Calculated properties

Formula, Symmetry, Case, Functional, Calculated Eg (direct) [eV]
potassium hexachlorostannate(IV), Fm3̄m, under uniaxial strain of +1.2% in the [110] direction, GW (G0W0@PBE), 4.675
Au4O3S3, C2, -, DFT-LDA, 0.636